First-principles data

Compound & Symmetry & System & Method & Remark & Result \\
\hline
Sm5Rh7CoSn15 & #6 & - & PBE & - & mean atomic volume 21.7 Å^3/atom \\
TaPt2Te6 & #12 & - & r2SCAN+rVV10 & doubtful: it includes the strain energy of another functional's geometry & formation energy -0.33 eV atom⁻¹ \\
LiPbAs & #131 & - & PBEsol & - & density of states N(E) averaged over approximately EF ± 0.2 eV 0.226 states/eV per atom; Voigt–Reuss–Hill shear modulus 8.25 GPa; E_VRH 23.01 GPa; C11 66.03 GPa; C12 24.63 GPa; C13 26.66 GPa \\
ZrTiSi4 & F222 & +1.6% uniaxial strain along [010], other dimensions held & PBE & - & ⟨dNN⟩ 2.609 Å; shortest center-to-vertex distance in the Ti coordination polyhedron 2.641 Å; longest Ti bond length in the first coordination shell 3.325 Å \\
Y3AlN4 & #139 & Immm site ordering, fraction of unlike pairs = 50% & PET-MAD-S 1.6 (machine-learned potential) & - & mean atomic volume 13.7 Å^3/atom \\
CrCoSeTe & #156 & - & PW91 & - & calculated VBM–CBM gap 0.00 eV \\
ordered Na0.75Li0.25V2O4 & #6 & - & PBE+U & - & unit-cell edge length a 9.150 Å; cell length b 3.032 Å; c lattice constant 10.69 Å; interaxial angle β in the conventional cell 90.10 ° \\
YCrO3 & #62 & (001) in-plane biaxial strain of +3%, no out-of-plane cell relaxation & PBEsol & not the ground state & net magnetization 0.60 μ_B/atom \\